Within r2SCAN+rVV10 shifted to the HSE06 gap, Bi2CeK3Se6 [#12] is found to have a calculated onset above band gap of 1.63 eV, an onset of direct absorption at 10 per μm of 4.53 eV, a direct absorption at 589 nm of 0.00 per μm and an efficiency of an ideal solar cell 0.5 μm thick by direct absorption of 1.2 %.